Relaxed structures from a DFT study of these cases:
- bis(ethylcyclopentadienyl)ruthenium adsorbed on a full inhibitor layer of iodoethane (bound by EtI → C2H5* + I*; 1.7 per nm²) on bare TiN(100)
- the reaction [I]* + Ru(EtCp)2 → EtCp* + [I]Ru(EtCp) (Ru(EtCp)2 = bis(ethylcyclopentadienyl)ruthenium) at a full inhibitor layer of iodoethane (bound by EtI → C2H5* + I*; 1.7 per nm²) on bare TiN(100)
- bis(ethylcyclopentadienyl)ruthenium adsorbed on a full inhibitor layer of iodoethane (bound by EtI → C2H5* + I*; 1.7 per nm²), less one molecule per cell, on bare TiN(100)
- the reaction [I]* + Ru(EtCp)2 → EtCp* + [I]Ru(EtCp)* (Ru(EtCp)2 = bis(ethylcyclopentadienyl)ruthenium) at a full inhibitor layer of iodoethane (bound by EtI → C2H5* + I*; 1.7 per nm²), less one molecule per cell, on bare TiN(100)

They can include metastable forms and reference structures, such as a clean host or a free molecule. Learned potentials proposed many of the starting structures, and made any amorphous part.

A slab (C18H28I2N80RuTi80), relaxed in r2SCAN+rVV10 with the first 80 atoms held:
209
Lattice="13.3585 0 0 0 13.3585 0 0 0 27.5" pbc="T T F"
N 0 0 6
N 6.679 0 6
Ti 4.676 0.668 6
Ti 11.355 0.668 6
N 2.672 1.336 6
N 9.351 1.336 6
Ti 0.668 2.004 6
Ti 7.347 2.004 6
N 5.343 2.672 6
N 12.023 2.672 6
Ti 3.34 3.34 6
Ti 10.019 3.34 6
N 1.336 4.008 6
N 8.015 4.008 6
Ti 6.011 4.676 6
Ti 12.691 4.676 6
N 4.008 5.343 6
N 10.687 5.343 6
Ti 2.004 6.011 6
Ti 8.683 6.011 6
N 0 6.679 6
N 6.679 6.679 6
Ti 4.676 7.347 6
Ti 11.355 7.347 6
N 2.672 8.015 6
N 9.351 8.015 6
Ti 0.668 8.683 6
Ti 7.347 8.683 6
N 5.343 9.351 6
N 12.023 9.351 6
Ti 3.34 10.019 6
Ti 10.019 10.019 6
N 1.336 10.687 6
N 8.015 10.687 6
Ti 6.011 11.355 6
Ti 12.691 11.355 6
N 4.008 12.023 6
N 10.687 12.023 6
Ti 2.004 12.691 6
Ti 8.683 12.691 6
Ti 0 0 8.112
Ti 6.679 0 8.112
N 4.676 0.668 8.112
N 11.355 0.668 8.112
Ti 2.672 1.336 8.112
Ti 9.351 1.336 8.112
N 0.668 2.004 8.112
N 7.347 2.004 8.112
Ti 5.343 2.672 8.112
Ti 12.023 2.672 8.112
N 3.34 3.34 8.112
N 10.019 3.34 8.112
Ti 1.336 4.008 8.112
Ti 8.015 4.008 8.112
N 6.011 4.676 8.112
N 12.691 4.676 8.112
Ti 4.008 5.343 8.112
Ti 10.687 5.343 8.112
N 2.004 6.011 8.112
N 8.683 6.011 8.112
Ti 0 6.679 8.112
Ti 6.679 6.679 8.112
N 4.676 7.347 8.112
N 11.355 7.347 8.112
Ti 2.672 8.015 8.112
Ti 9.351 8.015 8.112
N 0.668 8.683 8.112
N 7.347 8.683 8.112
Ti 5.343 9.351 8.112
Ti 12.023 9.351 8.112
N 3.34 10.019 8.112
N 10.019 10.019 8.112
Ti 1.336 10.687 8.112
Ti 8.015 10.687 8.112
N 6.011 11.355 8.112
N 12.691 11.355 8.112
Ti 4.008 12.023 8.112
Ti 10.687 12.023 8.112
N 2.004 12.691 8.112
N 8.683 12.691 8.112
N 0.002 0.009 10.245
N 6.678 0.001 10.241
Ti 4.679 0.65 10.243
Ti 11.345 0.666 10.231
N 2.674 1.335 10.245
N 9.354 1.347 10.249
Ti 0.678 2.038 10.226
Ti 7.352 1.995 10.223
N 5.342 2.674 10.244
N 12.021 2.672 10.248
Ti 3.32 3.348 10.223
Ti 10.031 3.378 10.227
N 1.333 4.006 10.244
N 8.015 4.007 10.245
Ti 6.016 4.699 10.236
Ti 12.695 4.677 10.234
N 4.006 5.342 10.247
N 10.69 5.343 10.244
Ti 1.989 5.971 10.229
Ti 8.687 6.011 10.231
N 13.357 6.679 10.246
Ti 4.685 7.336 10.226
Ti 11.339 7.308 10.226
N 2.67 8.008 10.245
N 9.348 8.018 10.249
Ti 0.662 8.681 10.226
Ti 7.338 8.667 10.23
N 12.017 9.342 10.244
N 5.342 9.351 10.247
Ti 3.345 10.036 10.222
Ti 10.018 10.025 10.233
N 1.334 10.686 10.239
N 8.01 10.683 10.244
Ti 6.004 11.367 10.234
Ti 12.69 11.356 10.223
N 10.686 12.024 10.241
Ti 2.014 12.685 10.228
Ti 8.675 12.691 10.196
N 6.682 6.681 10.266
N 4.008 12.023 10.252
Ti 2.674 1.331 12.241
Ti 5.358 2.667 12.239
Ti 12.019 2.672 12.241
Ti 8.017 4.014 12.241
Ti 2.669 8.02 12.229
Ti 9.337 8.02 12.249
Ti 5.343 9.342 12.248
Ti 12.02 9.361 12.233
Ti 1.333 10.684 12.236
Ti 13.351 13.35 12.232
Ti 6.693 -0.001 12.293
Ti 9.348 1.315 12.262
N 7.349 2.013 12.327
N 3.351 3.329 12.333
N 12.7 4.669 12.339
Ti 4.006 5.344 12.26
N 1.998 6.018 12.35
N 8.697 6.01 12.335
Ti 13.356 6.679 12.252
N 4.657 7.35 12.349
N 11.349 7.359 12.342
N 7.349 8.706 12.336
N 3.328 9.998 12.333
Ti 8.018 10.71 12.268
N 6.008 11.347 12.329
Ti 4.012 12.014 12.341
Ti 10.677 12.028 12.251
N 8.691 12.703 12.254
N 4.676 0.676 12.379
N 11.357 0.67 12.384
N 0.663 1.996 12.372
N 10.017 3.337 12.377
N 6.01 4.665 12.361
Ti 6.664 6.687 12.4
N 0.662 8.682 12.387
N 10.018 10.02 12.384
N 12.689 11.355 12.387
N 1.99 12.693 12.359
Ti 1.344 3.999 12.52
Ti 10.679 5.351 12.526
H 5.769 2.148 14.53
H 6.04 13.278 14.596
H 8.296 2.834 14.723
C 1.635 3.981 14.66
H 3.701 4.716 14.675
C 10.937 5.406 14.66
H 12.981 6.199 14.678
H 7.299 10.828 14.666
C 7.09 13.089 14.823
H 1.859 2.937 14.922
C 7.752 11.802 14.878
H 11.163 4.374 14.964
H 11.725 7.397 15.043
C 8.058 0.735 15.129
H 0.68 4.217 15.146
H 9.961 5.655 15.1
H 2.49 5.95 15.058
C 9.117 12.053 15.146
C 2.737 4.892 15.187
C 12.008 6.351 15.186
I 6.761 6.868 15.219
C 9.298 0.085 15.287
H 9.875 11.292 15.286
I 3.868 11.673 15.283
C 7.756 2.178 15.423
C 6.275 2.536 15.426
H 6.128 3.616 15.477
H 10.221 0.57 15.579
H 2.965 4.744 16.249
H 5.754 2.069 16.264
H 12.231 6.216 16.251
H 8.178 2.435 16.403
Ru 6.203 11.907 16.65
H 4.088 0.942 17.5
H 8.316 10.344 17.735
C 7.482 10.962 18.033
H 5.79 9.487 18.118
H 8.374 13.016 18.138
C 6.133 10.503 18.238
C 7.513 12.372 18.246
H 6.436 1.535 18.349
C 4.311 1.17 18.545
C 5.335 11.635 18.578
C 6.172 12.808 18.555
H 4.099 2.225 18.721
H 4.27 11.622 18.757
C 5.764 0.85 18.875
H 3.626 0.587 19.163
H 5.943 1.02 19.944

A slab (C11H19IN80Ti80), relaxed in r2SCAN+rVV10 with the first 80 atoms held:
191
Lattice="13.3585 0 0 0 13.3585 0 0 0 27.5" pbc="T T F"
N 0 0 6
N 6.679 0 6
Ti 4.676 0.668 6
Ti 11.355 0.668 6
N 2.672 1.336 6
N 9.351 1.336 6
Ti 0.668 2.004 6
Ti 7.347 2.004 6
N 5.343 2.672 6
N 12.023 2.672 6
Ti 3.34 3.34 6
Ti 10.019 3.34 6
N 1.336 4.008 6
N 8.015 4.008 6
Ti 6.011 4.676 6
Ti 12.691 4.676 6
N 4.008 5.343 6
N 10.687 5.343 6
Ti 2.004 6.011 6
Ti 8.683 6.011 6
N 0 6.679 6
N 6.679 6.679 6
Ti 4.676 7.347 6
Ti 11.355 7.347 6
N 2.672 8.015 6
N 9.351 8.015 6
Ti 0.668 8.683 6
Ti 7.347 8.683 6
N 5.343 9.351 6
N 12.023 9.351 6
Ti 3.34 10.019 6
Ti 10.019 10.019 6
N 1.336 10.687 6
N 8.015 10.687 6
Ti 6.011 11.355 6
Ti 12.691 11.355 6
N 4.008 12.023 6
N 10.687 12.023 6
Ti 2.004 12.691 6
Ti 8.683 12.691 6
Ti 0 0 8.112
Ti 6.679 0 8.112
N 4.676 0.668 8.112
N 11.355 0.668 8.112
Ti 2.672 1.336 8.112
Ti 9.351 1.336 8.112
N 0.668 2.004 8.112
N 7.347 2.004 8.112
Ti 5.343 2.672 8.112
Ti 12.023 2.672 8.112
N 3.34 3.34 8.112
N 10.019 3.34 8.112
Ti 1.336 4.008 8.112
Ti 8.015 4.008 8.112
N 6.011 4.676 8.112
N 12.691 4.676 8.112
Ti 4.008 5.343 8.112
Ti 10.687 5.343 8.112
N 2.004 6.011 8.112
N 8.683 6.011 8.112
Ti 0 6.679 8.112
Ti 6.679 6.679 8.112
N 4.676 7.347 8.112
N 11.355 7.347 8.112
Ti 2.672 8.015 8.112
Ti 9.351 8.015 8.112
N 0.668 8.683 8.112
N 7.347 8.683 8.112
Ti 5.343 9.351 8.112
Ti 12.023 9.351 8.112
N 3.34 10.019 8.112
N 10.019 10.019 8.112
Ti 1.336 10.687 8.112
Ti 8.015 10.687 8.112
N 6.011 11.355 8.112
N 12.691 11.355 8.112
Ti 4.008 12.023 8.112
Ti 10.687 12.023 8.112
N 2.004 12.691 8.112
N 8.683 12.691 8.112
N 13.355 0.01 10.244
Ti 4.683 0.667 10.231
Ti 11.341 0.661 10.233
N 2.673 1.336 10.241
Ti 0.678 2.039 10.223
Ti 7.358 1.99 10.228
N 5.343 2.676 10.244
N 12.021 2.671 10.247
Ti 3.317 3.35 10.223
Ti 10.029 3.374 10.228
N 1.333 4.009 10.243
N 8.015 4.005 10.246
Ti 6.015 4.694 10.237
Ti 12.695 4.679 10.232
N 4.006 5.342 10.247
N 10.69 5.342 10.243
Ti 1.99 5.977 10.232
Ti 8.687 6.009 10.231
N -0.001 6.681 10.246
Ti 4.686 7.336 10.226
Ti 11.34 7.309 10.226
N 2.67 8.005 10.245
N 9.348 8.019 10.25
Ti 0.662 8.684 10.226
Ti 7.338 8.663 10.229
N 12.013 9.343 10.245
N 5.343 9.351 10.247
Ti 3.34 10.019 10.223
Ti 10.013 10.032 10.239
N 1.334 10.686 10.238
Ti 6.024 11.361 10.232
Ti 12.686 11.355 10.225
N 4.01 12.023 10.243
N 10.685 12.024 10.247
Ti 1.999 12.689 10.221
Ti 8.678 12.694 10.184
N 6.678 0.001 10.25
N 9.356 1.347 10.255
N 6.682 6.677 10.265
N 8.013 10.682 10.25
Ti 2.669 1.336 12.232
Ti 5.355 2.661 12.241
Ti 12.02 2.673 12.238
Ti 8.017 4.009 12.244
Ti 2.671 8.022 12.231
Ti 9.336 8.019 12.248
Ti 5.349 9.344 12.246
Ti 12.017 9.363 12.234
Ti 1.333 10.684 12.233
Ti 4.011 12.021 12.235
N 8.678 12.709 12.197
Ti 13.35 13.349 12.232
Ti 9.35 1.308 12.299
N 7.344 2.013 12.327
N 3.349 3.328 12.337
N 12.7 4.67 12.335
Ti 4.005 5.342 12.26
N 8.698 6.008 12.332
Ti 13.356 6.681 12.253
N 4.658 7.35 12.346
N 11.349 7.359 12.341
N 7.35 8.704 12.342
Ti 8.021 10.712 12.291
Ti 10.664 12.031 12.281
Ti 6.7 13.349 12.308
N 4.673 0.661 12.384
N 11.368 0.674 12.364
N 0.664 1.996 12.368
N 10.018 3.335 12.378
N 6.008 4.659 12.352
N 1.999 6.02 12.352
Ti 6.662 6.678 12.405
N 0.662 8.684 12.386
N 3.335 10.019 12.386
N 10.018 10.015 12.381
N 5.998 11.347 12.361
N 12.688 11.356 12.392
N 2.001 12.69 12.382
Ti 1.343 4.002 12.519
Ti 10.681 5.353 12.526
H 5.608 1.874 14.508
H 8.048 2.85 14.727
C 1.604 3.982 14.66
H 3.653 4.76 14.71
C 10.944 5.406 14.657
H 12.986 6.205 14.667
C 8.232 11.78 14.819
C 9.458 0.352 14.916
H 1.846 2.942 14.921
H 7.951 10.734 14.923
H 10.45 11.705 14.944
C 9.542 12.294 14.851
C 7.329 12.885 14.866
C 8.091 0.719 14.985
H 11.173 4.375 14.961
H 11.728 7.4 15.038
H 6.262 12.804 15.044
H 10.289 1.025 15.095
H 0.636 4.194 15.132
H 9.969 5.653 15.099
H 2.411 5.966 15.072
C 2.677 4.914 15.206
C 12.015 6.354 15.178
I 6.732 6.726 15.2
C 7.599 2.085 15.375
C 6.088 2.263 15.417
H 5.822 3.313 15.546
H 5.643 1.695 16.238
H 12.241 6.218 16.243
H 2.887 4.77 16.273
H 7.998 2.311 16.371
